{"formula": "S-doped 3C-SiC (F-43m) with 3.12% of the Si sites substituted (1.5×10²¹ cm⁻³)", "case": "ordered doping, neutral 3m-symmetry centers, lattice parameters constrained to those of the undoped r2SCAN crystal", "xc": "r2SCAN", "remark": "not checked against measurements", "mean nearest-neighbor distance of S [Å]": 1.987, "shortest nearest-neighbor distance of S [Å]": 1.807, "longest nearest-neighbor distance of S [Å]": 2.528, "displacement of S from the lattice site [Å]": 0.54, "mean nearest-neighbor distance of the replaced atom in the undoped host [Å]": 1.887, "mean linear lattice strain if the cell were freed [%]": 0.094}
{"formula": "crystalline GaSb (F-43m) containing 6.25 S_Sb impurities per hundred Sb sites (1.1×10²¹ cm⁻³)", "case": "charge-neutral periodic doping, cell fixed to the undoped r2SCAN+rVV10 lattice, dopant site symmetry -43m", "xc": "r2SCAN", "remark": "not checked against measurements", "mean nearest-neighbor distance of S [Å]": 2.520, "displacement of S from the lattice site [Å]": 0.00, "mean nearest-neighbor distance of the replaced atom in the undoped host [Å]": 2.643}